{"formula": "Zr2CN", "sg": "P4/mmm", "xc": "rSCAN", "remark": "doubtful: it includes the strain energy of another functional's geometry", "energy of mixing ΔE_mix (reference states: ZrN and ZrC, both in space group Fm-3m) [meV/atom]": -54.17}
{"formula": "Zr3C2N", "sg": "Immm", "xc": "rev-vdW-DF2", "remark": "doubtful: it includes the strain energy of another functional's geometry", "energy of mixing ΔE_mix (reference states: ZrN and ZrC, both in space group Fm-3m) [meV/atom]": -47.77}
{"formula": "Zr4CN3", "sg": "Pm-3m", "xc": "GGA-PBEsol", "energy of mixing ΔE_mix (reference states: ZrN and ZrC, both in space group Fm-3m) [meV/atom]": -26.98}